Crystal, Symmetry, Functional, Shear modulus [GPa], Modulus of elasticity [GPa]
monoclinic Li2Al2SeS3, "C2, no. 5", DFT-r2SCAN, 23, 60
triclinic Gd16Ga8O35, "P1, no. 1", DFT-r2SCAN, 54, 141
rhombohedral La2Ni2Se, "R-3m, no. 166", DFT-r2SCAN, 22, 60
monoclinic ScIn5GaAl5O18, "Cm, no. 8", DFT-r2SCAN, 72, 189
monoclinic Pb3SiO5, "P21, no. 4", DFT-r2SCAN, 29, 68
NaSmS2, R-3m, r2SCAN+rVV10, 33, 80
cubic NiSi2, "Fm-3m, no. 225", DFT-r2SCAN, 58, 156
orthorhombic LiGeB6, "Cmce, no. 64", DFT-PBEsol, 132, 310